monoclinic HfO2, H_O defect, threefold O site, charge -1, H relaxed off the site, no free-carrier scattering, averaged over directions by HSE06 (partly with r2SCAN force constants) + T-matrix and Boltzmann transport (remark: the same calculation in r2SCAN missed its lab check on dopants that give free carriers; the defect's scattering is probably a little low; the change in the bonds probably reaches beyond the atoms calculated; the host's anharmonic force constants fit less well than usual; rough, as an atom is too loosely held to be harmonic) => κ_ph (T = 300 K, n_def = 1 × 10¹⁷ cm⁻³) 13.0 W m-1 K-1, phonon heat conductivity for 1 × 10¹⁸ defects per cubic centimetre at 300 K 13.0 W m-1 K-1, κ_lat(300 K) at a defect concentration of 1×10¹⁹ cm⁻³ 12.5 W m-1 K-1, lattice thermal conductivity (LTC) with 1 × 10^20 defects/cm^3 at T = 300 K 9.79 W m-1 K-1, phononic thermal conductivity at 300 K with 1 × 10²¹ defects per cubic centimetre 5.12 W m-1 K-1
ZnInGaO4 (No. 160), Sb_Ga defect, ordered model, neutral, 1e20 defects/cm³, averaged over directions by PBEsol (partly with r2SCAN force constants) + T-matrix and Boltzmann transport (remark: the same calculation in r2SCAN missed its lab check; the real, disordered material conducts heat much less well) => LTC at 300 K with the defect modelled solely by its mass difference ΔM 22.3 W m-1 K-1, lattice thermal conductivity at 300 K with defect scattering from force-constant changes only 16.6 W m-1 K-1